DFT results

α-Al2O3, Sn_{Al} by G0W0 from r2SCAN + r2SCAN relaxation energies (remark: the host's gap may be too narrow; not converged with the cell's size; not checked against measurements) → E(−/+) - E_VBM 6.53 eV
zinc-blende BP (space group F-43m), interstitial N by r2SCAN with HSE06 band edges (remark: a lower state may be missing) → E(−/+) - E_VBM 1.18 eV, E_CBM - E(−/+) 0.78 eV
4H-SiC (space group P63mc), Ir on Si's site, on the hexagonal site of Si, net spin 0 μB at charge +1 and 1 μB at charge 0 by HISS (remark: this method missed its lab check) → E(0/+) - E_VBM 2.01 eV, E_CBM - E(0/+) 1.67 eV
O on S's site beside a vacancy of S across the layer in free-standing monolayer 2H-MoS2 by HSE (remark: such values missed their lab check) → E(−/0) - E_VBM 1.77 eV, E_CBM - E(−/0) 0.45 eV, ε(0/-1) − E_vac -4.60 eV